formula & symmetry & theory & reflectance at 450 nm [%] & reflectance at 550 nm [%] & reflectance at 633 nm [%] & reflectance at 650 nm [%] \\
\hline
TiTa2Cr & P4/mmm & r2SCAN & 52 & 52 & 54 & 54 \\
Mg1 Si2 Yb2 & P4/mbm & r2SCAN & 43 & 41 & 39 & 39 \\
La4PdAgAu2 & R-3m & r2SCAN & 43 & 58 & 51 & 50 \\
LaPdAuAl2 & P4/nmm & r2SCAN & 49 & 51 & 58 & 59 \\
N2 Sc1 Ti1 & R-3m & r2SCAN & 19 & 19 & 25 & 35 \\
Bi1 Ir1 Sb1 & P2$_1$/c & r2SCAN & 53 & 50 & 50 & 50 \\
Rh2TiIn & P4/mmm & r2SCAN & 50 & 49 & 48 & 47 \\
Ca1 Ga3 Mg1 & I-4m2 & r2SCAN & 59 & 59 & 57 & 57 \\
Co1 Si2 Sm1 & Cmcm & r2SCAN & 40 & 41 & 41 & 43 \\
N1 S2 Sc4 & Cmmm & r2SCAN & 37 & 41 & 46 & 48 \\
Y6P5F & C2/m & r2SCAN & 32 & 31 & 24 & 22 \\
LiLaSn2 & Cmcm & r2SCAN & 50 & 47 & 49 & 50 \\
Ba1 Mg1 Si2 Zn1 & I-4m2 & r2SCAN & 51 & 49 & 46 & 46 \\
Ag1 Y2 Zn7 & P-4m2 & r2SCAN & 42 & 59 & 72 & 73 \\
Ag1 Au2 La3 & P4/mmm & r2SCAN & 48 & 66 & 55 & 54 \\
As1 Ca2 Rh2 & C2/c & r2SCAN & 45 & 50 & 54 & 54 \\
La1 Pt2 Sr1 & P4/mmm & r2SCAN & 48 & 49 & 49 & 48 \\
Ca3 Y5 & P4/mmm & r2SCAN & 50 & 54 & 58 & 59 \\
As4 Ca2 Nb1 Ni3 & P-4m2 & r2SCAN & 39 & 45 & 45 & 45 \\
Rh1 Sn1 Sr1 & C2/m & r2SCAN & 45 & 53 & 58 & 58 \\
MoCuAl2 & Cmmm & r2SCAN & 51 & 53 & 53 & 54 \\
In1 Ni1 Pd1 Pt1 & F-43m & r2SCAN & 52 & 54 & 49 & 51 \\
B2 Mg2 Mo1 Rh5 & P4/mbm & r2SCAN & 56 & 50 & 49 & 49 \\
Au3 Ga7 Yb1 & R-3c & r2SCAN & 67 & 67 & 68 & 67 \\
Ga1 Ge2 Pd1 Sr1 & I-4m2 & r2SCAN & 53 & 55 & 53 & 53 \\
Al1 Rh4 Zn2 Zr1 & P4/mmm & r2SCAN & 50 & 53 & 48 & 48 \\
As1 Ni1 Se1 & P2$_1$3 & r2SCAN & 53 & 47 & 46 & 46 \\
ZrTa2Sn & Cmcm & r2SCAN & 48 & 51 & 52 & 53 \\
Ag4 In1 La2 Zn3 & P-4m2 & r2SCAN & 50 & 61 & 64 & 65 \\
As4 Pd1 Sn5 & I4/mmm & r2SCAN & 76 & 73 & 72 & 73 \\
Ge3 Ni1 Sr2 & Pmm2 & r2SCAN & 44 & 41 & 46 & 45 \\
Ta1 W3 & R-3m & r2SCAN & 53 & 55 & 60 & 60 \\